## BaAc2O4 [I-42d]
r²SCAN results
net magnetic moment μ: 0.00 μ_B/atom

## Zr2TaNb6Pb [P4/mmm]
PBEsol results
net magnetic moment μ: 0.00 μ_B/atom

## K2Mg3Te4 [Pm]
r2SCAN+rVV10 results
net magnetic moment μ: 0.00 μ_B/atom

## LiLuF4 [P4/nbm]
r²SCAN results
net magnetic moment μ: 0.00 μ_B/atom

## NaB7N7(H2PO2) [P-1]
r2SCAN+rVV10 results
net magnetic moment μ: 0.00 μ_B/atom

## AgPdAuO4 [P2/m]
r²SCAN results
net magnetic moment μ: 0.00 μ_B/atom

## TiAuAl [I4mm]
r²SCAN results
net magnetic moment μ: 0.00 μ_B/atom

## K3AlO3 [C2/m]
r²SCAN results
net magnetic moment μ: 0.00 μ_B/atom